Cd3Zn2Te5 [I-4m2] by PBEsol (remark: doubtful) -> average ε∞ 9.329, static refractive index n(0) averaged over directions 3.054
Sr2BiAsO2Te3 [Cm, No. 8], same cell size and shape as Sr2BiSbO2Te3 by PBEsol -> directional harmonic mean hole mass ⟨1/mh*⟩⁻¹ 0.244 m_e
ordered Cd0.5Zn0.5Pd [Fm-3m, No. 225] by MACE-MPA-0 (machine-learned potential) -> heat of formation -0.44 eV atom⁻¹
cubic perovskite barium nickelate, same cell size and shape as SrNiO3 by PBEsol+DMFT -> maximum long-time d-shell magnetic moment in the paramagnetic phase 0.135 Bohr magnetons, largest instantaneous d-electron local moment 1.240 Bohr magnetons, quasiparticle mass enhancement factor m*/mb 1.191
EuCu2Ga2 [P4/nmm, No. 129] by r²SCAN -> density of states N(E) averaged over approximately EF ± 0.2 eV 1.069 states/eV per atom, spin polarisation near the Fermi level 53.56 %, largest single-site spin moment (m_max) 6.803 Bohr magnetons
ordered YHf0.5Zr0.5Zn6 [P-6m2, No. 187] by MACE-MPA-0 (machine-learned potential) -> heat of formation -0.28 eV atom⁻¹
PtCoNiSi6 [Imm2] by MACE-MPA-0 (machine-learned potential) -> G_VRH 37.50 GPa, Young's modulus E in the Hill approximation 104.1 GPa, polycrystalline Poisson's ratio ν (Hill average) 0.388, isotropic aggregate VP 5.715 km s⁻¹, speed of sound (shear waves, polycrystal) 2.448 km s⁻¹, θD from elastic constants 340.2 K
In3GaAl2Sb6 [Pmm2, No. 25] by r²SCAN -> heat of formation -0.23 eV atom⁻¹